At the r2SCAN+rVV10 level, TlLaZnTe3 (Cmcm) shows a Bader volume averaged over Tl sites of 31.9 Å³, a Bader volume averaged over La sites of 23.1 Å³, a Bader volume averaged over Zn sites of 16.7 Å³ and a Bader volume averaged over Te sites of 43.6 Å³.

According to r2SCAN+U, TaV(PO4)3 (R3c) has a CBM effective mass of 4.50 m₀.

According to r2SCAN+rVV10, PdO2 (R-3m) (remark: elastically unstable) has a C$_{11}$ of 275 GPa, a C$_{12}$ of 73.9 GPa, a C$_{13}$ of 12.2 GPa, a C$_{33}$ of 33.3 GPa, a C$_{44}$ of -7.8 GPa and a C$_{14}$ of 1.9 GPa.

At the DFT-r2SCAN level, ScFeB$_{4}$ (Pbam, no. 55) shows a bulk modulus of 241 GPa.

According to r2SCAN+rVV10, Cs$_{2}$PdBr$_{2}$F$_{4}$ (I4/mmm, no. 139) has a modulus of the bromine nuclear quadrupole coupling e²Qq/h of 441 MHz, a maximum bromine nuclear quadrupole resonance (NQR) frequency of 221 MHz, a fluorine electric field gradient (V$_{zz}$) of 20.5 ×10²¹ V/m² and a (V$_{xx}$ − V$_{yy}$)/V$_{zz}$ at the F site of 0.07.

According to r2SCAN+U, Sr$_{4}$VMoO$_{8}$ (C2/m, no. 12) has a modulus of rigidity of 77.9 GPa, a modulus of elasticity in tension of 196 GPa, a transverse contraction ratio of 0.26, a ρ of 5.38 g/cm³, an inverse volume compressibility of 134 GPa and an A$_{U}$ of 0.13.

According to r2SCAN+rVV10, BaCa$_{2}$MgTe$_{4}$ (Cmcm, no. 63) has a Bader volume averaged over Ba sites of 29.8 Å³, a Bader volume averaged over Ca sites of 15.0 Å³, a Bader volume averaged over Mg sites of 6.9 Å³ and a Bader volume averaged over Te sites of 51.8 Å³.

At the DFT-r2SCAN level, NbMoFe4 (F-43m) shows an interband ε$_{2}$ at 0.5 eV of 97, an interband ε$_{2}$ at 0.75 eV of 72, an interband ε$_{2}$ at 1 eV of 59, an interband ε$_{2}$ at 1.25 eV of 40, an interband ε$_{2}$ at 1.5 eV of 31 and an interband ε$_{2}$ at 2 eV of 33.